Calculated properties

HSEsol run on YSi2TaO8 (space group No. 119) finished: calculated maximum gap around the Fermi energy = 5.085 eV, calculated E_gap (HOMO-LUMO) = 5.085 eV